DFT results

CdZnW2O8 in P2, neutral H interstitial, 24-atom cell, from the pure elements by DFT (PBE) (remark: doubtful: it includes the strain energy of another functional's geometry) -> formation enthalpy 1.2 eV
ordered ScTa0.5Nb0.5Ru2Si2 in Pm by PET-OMat-S (machine-learned potential) -> average volume per atom 15 Å3/atom
boron nitride, silicon substituting for nitrogen (Si(N)) in a sheet, 1/16 substitution by DFT (PBEsol) -> substitutional energy 7.9 eV
B1 lead telluride, neutral lithium interstitial defect (Li(i)), periodic cell with 32 atoms by DFT-LDA -> calculated widest band gap in the vicinity of the Fermi level 0.606 eV, calculated HOMO-LUMO energy gap ΔE_HL 0.000 eV [measured: undoped PbTe (Fm-3m): band gap = 0.3 eV (298 K)]